Calculated properties

Within r2SCAN+SOC, V$_{\mathrm{Ti}}^{0}$ in Al$_3$TiZr$_2$ (P6$_3$/mmc, No. 194) (36-atom supercell, referenced to the pure elements) (remark: doubtful: it includes the strain energy of another functional's geometry) is found to have an E$_{form}$ of 1.35 eV.
The (110) surface of Cu2Al5 (I4/mmm) (9.9 Å film) was studied in EAM (force field), where its γ$_{surf}$ equals 1.08 J/m^2.
Br$_{\mathrm{S}}$ (site 3 of 3) in CdHg$_2$S$_3$ (Cc, No. 9) (1 out of 18) was studied in PET-MAD-S 1.6 (machine-learned potential), where its ΔE$_{sub}$ equals -0.56 eV.
Within DFT-PBEsol, V$_{\mathrm{Al}}^{0}$ in Al$_3$Nb$_2$Ni (P6$_3$/mmc, No. 194) (36-atom supercell, referenced to the pure elements) is found to have an E$_{form}$ of 3.14 eV.
The (110) surface of SnVW (I4/mmm, No. 139) (8.9 Å thick film) was studied in DFT-HSE06 (remark: doubtful: it includes the strain energy of another functional's geometry), where its γ$_{surf}$ equals 1.64 J/m^2.
Within DFT-r2SCAN, Ge substituting for Si (6-fold site) in Ti2MoC2Si (P3m1) (1 in 8) (remark: doubtful: the cells may differ in a second way, such as a distortion that only some of them made, so their differences needn't come from the stated change) is found to have a ⟨d⟩ from the doped site to its 6 NNs of 2.677 Å.
The (11-20) surface of La$_3$NZn (R-3c, No. 167) (10.6 Å thick film) was studied in DFT-PBEsol, where its γ$_{surf}$ equals 1.02 J/m^2.
Al$_5$CuY$_3$ (P-62m, No. 189) was studied in PET-MAD-S 1.6 (machine-learned potential), where its B$_0$ equals 72 GPa.